DFT results

Calculations on the Y–Cl complex (Y_Al–Cl_O) in sapphire (Al₂O₃) (charge +2, spin 1/2, about C1 symmetry, nucleus: Y with 9 O at 2.07 to 3.01 Å and 1 Cl at 2.55 Å, part of the defect, 4.1 Å from the atom with the most spin) with r²SCAN on HSE06 geometries (remark: the isotropic part lacks core polarization) yield a ⁸⁹Y isotropic hyperfine coupling constant of -9.09 MHz and an anisotropic ⁸⁹Y hyperfine parameter b (A∥ = a + 2b) of -3.56 MHz.

With HSE, we obtain for the Y–C complex (Y_Hf–C_O) in m-HfO₂ (charge 0, spin 1/2, on the O site with 3 Hf at a mean 2.08 Å, about C1 symmetry, nucleus: Y with 6 O at 2.16 to 2.35 Å and 1 C at 2.83 Å, part of the defect, 2.83 Å from the atom with the most spin) (remark: the isotropic part lacks core polarization) a ⁸⁹Y isotropic hyperfine coupling constant of 1.96 MHz and an anisotropic ⁸⁹Y hyperfine parameter b (A∥ = a + 2b) of -0.20 MHz.

With r²SCAN on HSE06 geometries, we obtain for Hf on Y's site next to Zr on Y's site in cubic Y2O3 (space group Ia-3) (charge +1, spin 1/2, on the Y site with 6 O at a mean 2.28 Å and the Y site with 6 O at a mean 2.28 Å, about C1 symmetry, nucleus: Y with 6 O at 2.24 to 2.36 Å, 3.83 Å from the atom with the most spin) (remark: hardly checked against measurements for such a metal; the isotropic part lacks core polarization) a ⁸⁹Y isotropic hyperfine coupling constant of -3.64 MHz and an anisotropic ⁸⁹Y hyperfine parameter b (A∥ = a + 2b) of -1.86 MHz.